## Ru2PtAgAl [I4mm], +3% uniaxial strain along [110]
DFT-PBEsol results
average Poisson strain: -1.034 %